Simulation summary

VW4C4N (P3m1) was studied in r²SCAN, where its heat of formation equals -0.35 eV per atom.

hexagonal CsVCl3 (P63/mmc) was studied in PBE, where its heat of formation equals -1.62 eV per atom.

Within PBE, Nb₄Ru (I4/m) is found to have a heat of formation of -0.17 eV per atom.

Ra₂BiPaO₆ (I4/m) was studied in r²SCAN, where its heat of formation equals -2.91 eV per atom.

LiInSe2 (Pna21) was studied in HSE06, where its heat of formation equals -1.01 eV per atom.

LaBiReO₅ (C2/m) was studied in r²SCAN, where its heat of formation equals -2.21 eV per atom.

Within r²SCAN, BaRhAsH (P4/nmm) is found to have a heat of formation of -0.84 eV per atom.

ScTa3Os2Pt2 (P4/mmm) was studied in PBE, where its heat of formation equals -0.53 eV per atom.

Within r²SCAN, Pd₃Pb₂Te₂ (R3̄m) is found to have a heat of formation of -0.38 eV per atom.

GdBrCl (R3m) was studied in r²SCAN+rVV10, where its heat of formation equals -2.19 eV per atom.

Within PBE, CsCl-type LuIr is found to have a heat of formation of -0.89 eV per atom. Experimentally, LuIr (Pm-3m) has a formation enthalpy of -171 kJ/mol (298 K, high temperature calorimetry).

Within r²SCAN+rVV10, CsNiS₂ (Immm) is found to have a heat of formation of -0.81 eV per atom.

Within r²SCAN+rVV10, KCa₂Cd₂P₃ (R3̄m) is found to have a heat of formation of -0.83 eV per atom.

platinum monoboride (I4/mmm) was studied in PBE, where its heat of formation equals -0.19 eV per atom.

Within HSE06, magnesium indium telluride (I4̄2m) is found to have a heat of formation of -0.62 eV per atom.

Cu₃PSe₃S (Pmn2₁) was studied in r²SCAN+rVV10, where its heat of formation equals -0.24 eV per atom.

NaY₂InS₄ (P2/m) was studied in r²SCAN+rVV10, where its heat of formation equals -1.86 eV per atom.

Within r²SCAN+rVV10, NiC₄N₄H₄ (C2/m) is found to have a heat of formation of -0.03 eV per atom.

Within r²SCAN+rVV10, AlHSe (C2/m) is found to have a heat of formation of -0.57 eV per atom.

SiPH₆Br (Cm) was studied in r²SCAN+D4, where its heat of formation equals -0.15 eV per atom.

AlP3O9 (P21/c) was studied in r²SCAN+rVV10, where its heat of formation equals -2.57 eV per atom.

ZnAlSbTe (Pmc21) was studied in r²SCAN+rVV10, where its heat of formation equals -0.38 eV per atom.

Sr4Sb3 (I-43d) was studied in r²SCAN, where its heat of formation equals -1.23 eV per atom.

beryllium metaphosphate (C2/m) was studied in r²SCAN+rVV10, where its heat of formation equals -2.50 eV per atom.